First-principles data

cubic ScNiZn3 [Pm-3m, #221] | r²SCAN | calculated band gap 0.00 eV
monoclinic C2H3Cd2N3O5S [C2/c, #15] | r²SCAN+rVV10 | formation energy per atom -0.80 eV per atom
monoclinic Ag2Cl6F [C2/c, #15] | r²SCAN+rVV10 | formation energy per atom -0.47 eV per atom
rhombohedral Co(NH3)3(CN)3 [R-3, #148] | r²SCAN+SOC | spin-orbit-induced spin splitting in the valence band 0.00 meV | spin-splitting coefficient αVB 0.00 eV Å | energy separation of the spin-split conduction bands 0.00 meV | conduction-band spin-splitting coefficient α 0.00 eV Å
trigonal CaAcInBr6 [P-31c, #163] | r²SCAN+rVV10 | size of the In NMR quadrupolar coupling CQ 17.2 MHz | max. NQR freq. (In) 2.87 MHz | electric field gradient Vzz at Ac 7.54 ×10²¹ V/m² | ηQ(Ac) 0.00 | electric field gradient Vzz at Br -7.75 ×10²¹ V/m² | ηQ(Br) 0.45
double perovskite strontium copper tungstate | r²SCAN | average spin moment per Cu atom including induced moments 0.95 μ_B
cubic TaMnRuSn [F-43m, #216] | r²SCAN | average atomic basin volume of tantalum from Bader analysis 13.8 Å³ | average atomic basin volume of manganese from Bader analysis 12.7 Å³ | average atomic basin volume of ruthenium from Bader analysis 18.0 Å³ | average atomic basin volume of tin from Bader analysis 16.1 Å³
orthorhombic ZrMnAs [Pnma, #62] | r²SCAN | density of states at the Fermi energy 0.60 per eV per atom